First-principles data

When a surface Co atom (bonded to 7 Si, and to N of the adsorbate; 1.3 Å below the adsorbate-free surface's top heavy atom) beside intact adsorbed NO on CoSi2(111) (bare, Si-Co-Si termination) (surface coverage 0.91 nm⁻²) is calculated with r2SCAN ΔSCF on r2SCAN+rVV10 geometries (remark: its lab check passed, but had no case like this; its calibration, in a metal, may not carry over), the binding energy Eb of the cobalt 2p3/2 level with respect to the Fermi energy after calibration to one experimental line is 778.60 eV.

We ran PBEsol (partly with r2SCAN force constants) + T-matrix and Boltzmann transport on an antimony-on-phosphorus substitution in indium phosphide (InP) (zero net charge) (remark: the same calculation in r2SCAN missed its lab check) and found that its lattice thermal conductivity (LTC) with 1 × 10^17 defects/cm^3 at T = 300 K is 50.8 W m⁻¹ K⁻¹, its phonon thermal conductivity at 300 K and a defect density of 1 × 10¹⁸ cm⁻³ is 48.6 W m⁻¹ K⁻¹, its phonon thermal conductivity at 300 K and a defect density of 1 × 10¹⁹ cm⁻³ is 38.7 W m⁻¹ K⁻¹, its κ_latt(300 K) at a defect concentration of 1×10²⁰ cm⁻³ is 23.4 W m⁻¹ K⁻¹ and its lattice part of the thermal conductivity at 300 K with 1 × 10²¹ defects per cm³ is 11.6 W m⁻¹ K⁻¹.

When zinc on the gallium site paired with zinc on the gallium site in IGZO (InGaZnO4) (P2/m) (Ga and Zn ordered in rows, charge 0, spin 1, about C2h symmetry, nucleus: O with 1 Zn at 1.93 Å and 3 In at 2.17 to 2.20 Å, 2.92 Å from the atom with the most spin, mean of 2 alike) is calculated with HSE, the ¹⁷O principal hyperfine coupling constant (smallest in magnitude) is -0.31 MHz, the intermediate-magnitude principal value of the ¹⁷O hyperfine tensor is 0.40 MHz, the largest-magnitude principal value of the ¹⁷O hyperfine tensor is -10.4 MHz and the core correction A1c to the ¹⁷O Fermi-contact hyperfine coupling is 3.16 MHz.

When a polar o-phase (Pca21) HfO2 (100) film with 6 layers of metal ions and vacuum on both sides (unpassivated film, in-plane lattice biaxially strained by +1.5%, c is the polar axis) is calculated with r2SCAN+rVV10 (remark: this method missed its lab check; it may have no barrier to the lower form; only metastable), the cation layer 1–2 spacing change vs. bulk (layer 1 at surface, avg. of both sides) is 1.4 %, the cation layer 2–3 spacing change vs. bulk (layer 1 at surface, avg. of both sides) is 1.1 % and the cation layer 3–4 spacing change vs. bulk (layer 1 at surface, avg. of both sides) is 0.8 %.

When interstitial hydrogen in amorphous In2O3 (independent structural model 6 with 180 atoms) is calculated with DD-PBE0 + transition-state theory with r2SCAN prefactors (remark: a learned potential made the glass; the activation energy is too high, to judge by measurements), the log₁₀ Dq (cm² s⁻¹), q = +1, at 100 °C is -19.4, the log₁₀ Dq (cm² s⁻¹), q = +1, at 200 °C is -15.7, the log₁₀ Dq (cm² s⁻¹), q = +1, at 300 °C is -13.2 and the log₁₀ Dq (cm² s⁻¹), q = +1, at 400 °C is -11.4.

When the formation of the Sn(NCO)3⁺/NCO⁻ ion pair in electron collisions with free Sn(NCO)4 molecules is calculated with r2SCAN-D4//ωB97X-D3(BJ) (remark: not checked against measurements), the thermochemical reaction threshold ΔE(0 K) is 8.65 eV.

When a freestanding 0.71 nm (110) film of aluminum (Al) (Fm-3m) (5-atomic-layer-thick film) is calculated with PBEsol on rescaled r2SCAN geometries, the electronic density of states at the Fermi energy, N(EF) is 0.321 states/(eV atom).

When a free-standing slab model of the anatase (I41/amd) TiO2 (112) surface containing 6 cation layers (after adsorption of 3 H2O per 29 Å² on each of the two surfaces) is calculated with one-shot HSE06 on r2SCAN+rVV10 orbitals and geometries (remark: the same calculation in r2SCAN+rVV10 missed its lab check), the surface energy per unit area (mean of both faces, relative to the crystal and free H2O at 0 K) is -0.46 J m⁻² and the ΔE per adsorbed H2O with respect to the clean film (negative when adsorption is favored) is -0.800 eV.

When gaseous AlF3(OMe2) (name: (dimethyl ether)trifluoroaluminium) is calculated with ωB97X-D3(BJ), the zero point energy (ZPE) is 2.478 eV.

We ran transition-state theory on RPBE with r2SCAN+rVV10's prefactor on an isolated Cu adatom on Cu(111) with 0.25 ML of Ag substituted into the surface layer (remark: not checked against measurements; the added element's arrangement is assumed) and found that its k_hop per path along the easiest direction (T = 25 °C) is 720000 s⁻¹, its k_hop per path along the easiest direction (T = 100 °C) is 1.6e+07 s⁻¹, its k_hop per path along the easiest direction (T = 250 °C) is 5.4e+08 s⁻¹ and its k_hop per path along the easiest direction (T = 400 °C) is 3.8e+09 s⁻¹.

We ran transition-state theory on ωB97M-V//r2SCAN+rVV10 on bis(2,4-dimethylpentadienyl)ruthenium adsorbed on a full inhibitor layer of acetic acid (bound by AcOH + OH* → C2H3O2* + H2O; 0.7 per nm²) on SiOCH, modeled as methylated amorphous SiO2 with 2.8 Si-CH3 and 1.4 OH per nm² (1.45 nm² surface unit cell) (remark: not checked against measurements; one patch of a glass that a learned potential made; the slab may have a lower form; with estimated vibrations) and found that its log10 of the rate coefficient for molecular desorption in s⁻¹ at 150 °C is 11.8.

When [SiF(OH)4]⁻(aq) (TBP geometry, singlet) is calculated with ωB97M-V/SMD//B3LYP-D4 with no outer waters, the HOMO eigenvalue is -10.405 eV, the LUMO energy (may be a diffuse state) is 0.791 eV, the solvation energy from a continuum solvent model is -289.1 kJ mol⁻¹ and the dipole moment μ about the centre of mass is 1.87 D.

When the gas-phase reaction SiI3N(C(CH3)(NCH(CH3)2))(CH(CH3)2) → CH3CH(CH3)NC(CH3)NC(CH3)CH3 + SiHI3 is calculated with ωB97M-V//PBE0-D3(BJ) (remark: not checked against measurements), the ΔHr(T = 298 K) is 172.0 kJ mol⁻¹.

We ran PBEsol on r2SCAN geometries on iron diffusion by exchange with a vacancy in copper dialuminide (CuAl2) (I4/mcm) (substitutional on the Al site, paired with an Al vacancy, chemical potentials limited by the elemental phases or spontaneous vacancy formation, competing compounds neglected) (remark: the same calculation in r2SCAN missed its lab check; an upper bound; a lower path may be missing; diffusion in real samples may be far faster) and found that its Cu-rich activation energy for diffusion via equilibrium vacancies is 2.02 eV and its Al-rich activation energy for diffusion via equilibrium vacancies is 2.28 eV.

When the gas-phase dissociative ionization e⁻ + BH(NMe2)2 → BH(NMe2) + NMe2⁺ + 2 e⁻ is calculated with CCSD(T)//ωB97X-D3(BJ) (remark: not checked against measurements; a ground state's spin is unsure; the ion is taken intact, though it has a lower isomer), the thermochemical reaction threshold ΔE(0 K) is 13.76 eV.

When one Ru atom on free-standing monolayer 1H-MoS2 with O in place of one S of the upper face is calculated with rev-vdW-DF2 on r2SCAN+rVV10 geometries (remark: not checked against measurements; assumes that the spin changes freely), the top-to-bottom penetration barrier (Eb) from the as-landed adsorbed state is 2.56 eV and the penetration barrier from below, relative to the landing site is 2.95 eV.